r2SCAN+rVV10 run on a-Si3N4 with 4.3 NH2/nm² and 4.3 NH/nm², reaction Ru(tmm)(CO)3 → Ru(tmm)(CO)2* + CO (Ru(tmm)(CO)3 = tricarbonyl(trimethylenemethane)ruthenium) at a full inhibitor layer of butylamine (bound by BuNH2 → C4H11N*; 1.7 per nm²), less one molecule per cell,, lateral cell area: 1.16 nm² (remark: an unconfirmed saddle; one patch of a glass that a learned potential made; other bonds change too; the slab has a lower form) finished: Bader partial charge on the reacting N atom in the transition-state structure = -1.52 e, Bader partial charge on the reacting Ru atom in the transition-state structure = 0.89 e, Bader partial charge on the reacting C atom in the transition-state structure = 1.09 e
HISS run on orthorhombic disilicon dinitride oxide in Cmc21, no. 36, V_O center, μ_tot(q = +2) = 0 μB, μ_tot(q = +1) = 1 μB (remark: one charge is never the lowest (negative U); such values missed their lab check) finished: reorganisation energy λ for q = +2, starting at the q = +1 equilibrium geometry = 2.18 eV, Huang–Rhys factor S for relaxation in charge state +2 from the geometry of charge state +1 = 69, 1D effective phonon energy ħΩ, charge +2, +2/+1 CCD = 29 meV, reorganisation energy λ for q = +1, starting at the q = +2 equilibrium geometry = 2.35 eV, Huang–Rhys factor S for relaxation in charge state +1 from the geometry of charge state +2 = 62, 1D effective phonon energy ħΩ, charge +1, +2/+1 CCD = 35 meV
rev-vdW-DF2//r2SCAN+rVV10 run on bare Mo(110), reaction GaMe3 → C3H8Ga* + H* (by C-H scission; GaMe3 = trimethylgallium), 1.12 nm² cell (remark: r2SCAN+rVV10 missed its lab check on barriers) finished: transition-state energy relative to the separated reactants = -1.19 eV
PBEsol run on perovskite SrHfO3 with 1 Mg for Hf and 2 Nb for Hf in 8 formula units, lowest arrangement found, stress-free, space group P-1, pseudocubic axes a ≤ b ≤ c, single domain at 0 K and fixed strain (remark: the same calculation in r2SCAN+rVV10 missed its lab check) finished: smallest principal value of the zero-frequency dielectric tensor = 33.4, middle eigenvalue of the static dielectric tensor = 36.2, maximum static dielectric eigenvalue ε_max = 45.3